DFT results

Compound	Space group	Case	Functional	Remark	Result
monoclinic ReNbO₆	P2₁/m	-	DFT-r2SCAN	-	ion-clamped dielectric constant (r²SCAN) 5.82
monoclinic MoNb₄O₁₃	Pm	-	DFT-r2SCAN	-	bulk modulus B 134 GPa
tetragonal CrBa₃O₅	P4/mmm	-	DFT-PBEsol	-	E_f -2.5 eV/atom
orthorhombic NpCuKS₃	Cmcm	-	DFT-HSE06	-	calculated smallest valence-to-conduction band separation at the same k-point 2.00 eV; calculated band gap with SOC 1.89 eV
monoclinic ZnSBr₂	P2	-	DFT-r2SCAN	-	E_f -0.8 eV/atom
Lu2Ti3O7S2	P21/m	-	DFT-HSE06	-	calculated smallest valence-to-conduction band separation at the same k-point 1.87 eV; calculated band gap with SOC 1.81 eV; crystallographic density Dx 5.07 g/cc; formation energy ΔEcp relative to the most competing phases 25 meV atom⁻¹
orthorhombic GaInSb₂	Pna2₁	-	r²SCAN+rVV10	-	shear modulus G 28 GPa; Young modulus 70 GPa
Zr6Mo12O47Se	Cm	-	DFT-HSE06	-	calculated smallest valence-to-conduction band separation at the same k-point 2.86 eV; calculated band gap with SOC 2.76 eV
orthorhombic Ni₂CoV	Cmcm	-	DFT-r2SCAN	-	bulk modulus B 224 GPa
Ag8Cd3InCmSn3Te12S4	Pm	-	r²SCAN+rVV10	-	crystallographic density Dx 6.13 g/cc; formation energy ΔEcp relative to the most competing phases 98 meV atom⁻¹; cohesive energy Ec 3.13 eV/atom
orthorhombic Zr₂Ge₃	Pmmn	-	DFT-r2SCAN	-	crystallographic density Dx 7.18 g/cc; formation energy ΔEcp relative to the most competing phases 8 meV atom⁻¹; cohesive energy Ec 5.32 eV/atom; N(EF) 0.30 per eV per atom
orthorhombic Cs₃SbO₄	Pnma	-	DFT-HSE06	-	calculated smallest valence-to-conduction band separation at the same k-point 4.65 eV
tetragonal AlGa₄Mn	I4/mcm	(110)-oriented surface	DFT-r2SCAN	-	Ead (intact N₂, r2SCAN) -0.20 eV
trigonal ZnMgTeSe	P3m1	-	DFT-HSE06	-	calculated bandgap energy 2.1 eV
trigonal La₁₁Ba	P3̄m1	-	r²SCAN+rVV10	-	weighted surface energy of the Wulff shape 0.72 J/m²; area fraction of the dominant facet family in the Wulff shape 37 %; equilibrium morphology flatness 1.58; Wulff shape elongation 1; equilibrium morphology sphericity 0.88; formation energy of a 5 nm nanoparticle 0.240 eV/atom
trigonal Si₇C₇H	P3̄m1	-	r²SCAN+rVV10	-	calculated minimum vertical gap of the isolated monolayer minus its band gap 0.52 eV; ionisation energy of a free-standing layer 3.02 eV; vacuum level difference across the freestanding monolayer 0.00 eV; calculated band gap shift of the free-standing single layer relative to the bulk 0.00 eV; net magnetic moment per unit area of a freestanding monolayer 0 μB per nm²
Li2CaMg2GeTe2	R-3m	-	DFT-HSE06	-	calculated smallest valence-to-conduction band separation at the same k-point 1.97 eV; calculated band gap with SOC 1.16 eV
rhombohedral GaNiGe	R3̄m	(0001)-oriented surface, sites: 2	RPA, on RPBE's structures	-	E_ads^RPA(CO) -0.45 eV
cubic Au₃KTe₄	Pm3̄n	-	DFT-r2SCAN	-	net spin moment 0.0 μ_B/atom
tetragonal Mg₂₂Li₂N₇F₂₅	P4/mmm	-	r²SCAN+rVV10	-	bulk modulus B 113 GPa
orthorhombic AuPr₁₈Cs₁₇S₃₆	Amm2	-	HSEsol	4f levels left out	calculated bandgap energy 3.0 eV
tetragonal Hf₆CsSi₁₀Te₂	P4̄m2	-	DFT-r2SCAN	-	E_f -0.7 eV/atom
LiCuAl2O4	P-3m1	-	DFT-r2SCAN	-	shear modulus G 96 GPa; Young modulus 242 GPa
orthorhombic Ti₂ZrPb₃O₉	Pmm2	-	DFT-r2SCAN	-	E_f -2.6 eV/atom
tetragonal Ti₂La₂Na₂SiO₁₀	I4/mmm	-	DFT-r2SCAN	-	E_f -3.2 eV/atom
tetragonal NbSc₂N₃	I4/mmm	(001)-oriented surface	DFT-r2SCAN	-	surface energy 1.4 J/m²
trigonal Al₈Ba₃RaO₁₆	P3̄1m	-	DFT-r2SCAN	-	E_f -3.3 eV/atom
BaNiO3	Pnma	neutral O vacancy	r²SCAN+U	-	change in total cell magnetization due to one vacancy 0.00 Bohr magnetons
Li17In21O40	Cm	-	DFT-r2SCAN	-	crystallographic density Dx 5.97 g/cc; formation energy ΔEcp relative to the most competing phases 28 meV atom⁻¹; cohesive energy Ec 4.36 eV/atom
trigonal Ca₂SF₂	P3̄m1	-	DFT-r2SCAN	-	shear modulus G 43 GPa; Young modulus 108 GPa
Zn2InAl3Se8	P1	-	r²SCAN+rVV10	-	volume 25 A^3/atom
Pt3AuSb8	R-3	-	DFT-r2SCAN	-	bulk modulus B 106 GPa